Computed values

| Crystal | Space group | Method | Voigt–Reuss–Hill shear modulus [GPa] | Young's modulus E in the Hill approximation [GPa] | Single-crystal elastic constant C11 [GPa] | Single-crystal elastic constant C12 [GPa] | Single-crystal elastic constant C13 [GPa] | Single-crystal elastic constant C33 [GPa] |
|---|---|---|---|---|---|---|---|---|
| GaZn2LaMg | I-4m2, No. 119 | PET-OMat-S (machine-learned potential) | 25.84 | 67.50 | 77.77 | 45.67 | 49.64 | 76.01 |